DFT results

Y2C electride (space group R-3m)
functional: r2SCAN+rVV10
K0: 67 GPa

La2Ag2Sn3 (space group Cmcm)
functional: r2SCAN+rVV10
shear modulus of elasticity: 41 GPa
Young's modulus E: 104 GPa

ScTi2N2 (space group Immm), (103) surface
functional: DFT-r2SCAN
surface energy σ: 1.60 J/m2

WTa3Ti2(01-1) (space group P-1)
functional: DFT-r2SCAN
remark: on (01−1), O next to Ta and Ti, H to Ta, Ti and W
r²SCAN barrier height ΔE‡ for dissociating adsorbed H2O: 0.18 eV
r2SCAN dissociative adsorption energy of H2O (adjacent fragments): -3.27 eV
H2O dissociation TS energy (r2SCAN): -0.678 eV

Al2FeU (space group Cmcm)
functional: DFT-r2SCAN
average energy of a set of vacancies: 1.52 eV

Nb3CrS6(0001) (space group P6322)
functional: DFT-r2SCAN
energy of hydrogen adsorption with the regularized-restored SCAN (r²SCAN) functional: 0.16 eV
E_ads of NH2 (r2SCAN): -0.42 eV
r²SCAN adsorption energy difference ΔE_H − ΔE_NH2: 0.57 eV

Mg2GaSbN4 (space group Pmn21)
functional: r2SCAN+rVV10
volume per atom: 12.8 Å³/atom

AlCu2Zr2 (space group Cmmm)
functional: DFT-r2SCAN
ρ_calc: 6.63 g/cm^3
formation energy ΔEcp relative to the most competing phases: 33 meV atom⁻¹
cohesion energy: 4.87 eV per atom
DOS at the Fermi level: 0.71 per eV per atom

Rb2LiAsO4 (space group Cmc21)
functional: DFT-r2SCAN
calculated bandgap energy: 4.58 eV

GaMg7 (space group Pmmn)
functional: DFT-r2SCAN
volume per atom: 21.3 Å³/atom

tetraarsenic triselenide (As4Se3) (space group Pnma), (112)-oriented surface
functional: r2SCAN+rVV10
surface energy σ: 0.18 J/m2

ZrLiGe (space group P4/nmm)
functional: DFT-r2SCAN
volume per atom: 17.6 Å³/atom

Fe2USi2 (space group I4/mmm)
functional: DFT-r2SCAN
net magnetic moment μ: 0.43 μB/atom

VBiSrO5(10-2) (space group P-1)
functional: DFT-PBEsol
surface energy σ: 0.43 J/m2

GaSi28C3 (space group I-43m)
functional: B3LYP
net magnetic moment μ: 0.00 μB/atom

Ag3Pd4(10-17) (space group R-3m)
functional: DFT-r2SCAN
work function: 4.87 eV

Mn5Si (space group C2/m)
functional: DFT-r2SCAN
ρ_calc: 6.69 g/cm^3
formation energy ΔEcp relative to the most competing phases: 59 meV atom⁻¹
cohesion energy: 3.60 eV per atom
DOS at the Fermi level: 0.53 per eV per atom

V6CoIr (space group Pm-3), (100) surface
functional: DFT-r2SCAN
surface energy σ: 3.02 J/m2

ordered Mg0.5Cd0.5Te0.75Se0.25 (space group P-4m2)
functional: DFT-r2SCAN
ε∞ (r2SCAN): 5.97

Y17GaIr6O36 (space group P1)
functional: r2SCANh
ΔHf: -3.00 eV per atom

Pd2Zr (space group I4/mmm), neutral Pd monovacancy
functional: r2SCAN with the RPA's correction
RPA-corrected palladium vacancy formation energy: 2.26 eV

HT-TiPtGe (space group Pnma), (100) surface
functional: DFT-r2SCAN
surface energy σ: 1.86 J/m2

Tl9Ir4Y11 (space group Cmmm)
functional: DFT-r2SCAN
ΔHf: -0.63 eV per atom

Rh8MnSr7Te8O48 (space group C2)
functional: DFT-r2SCAN
ΔHf: -1.56 eV per atom